Within DD-PBE0, fluorine incorporated in place of oxygen in an amorphous InGaZnO<sub>4</sub> network quenched at 3 kelvin per picosecond (O position, pre-defect bond distances (Å): 1.85 (Ga), 1.96 (Zn), 2.16 (In), 2.38 (In)) (remark: a learned potential made the glass; not checked against measurements; one site in one model) is found to have an O vacancy filling energy relative to ½F<sub>2</sub> (q = 0 empty, q = +1 filled, E<sub>F</sub> at the CBM, negative if exothermic) of -3.34 eV and an O vacancy filling energy relative to ½F<sub>2</sub> (q = +2 empty, q = +1 filled, E<sub>F</sub> at the CBM, negative if exothermic) of -5.75 eV.

the O-site N dopant in amorphous InGaZnO (In/Ga/Zn = 1/1/2) (average over sites) was studied in HISS (remark: a learned potential made the glass; not checked against measurements, and a related check on crystals missed), where its O vacancy filling energy relative to ½N<sub>2</sub> (q = 0 empty, q = -1 filled, E<sub>F</sub> at the CBM, negative if exothermic) equals -0.38 eV and its O vacancy filling energy relative to ½N<sub>2</sub> (q = +2 empty, q = -1 filled, E<sub>F</sub> at the CBM, negative if exothermic) equals -1.46 eV.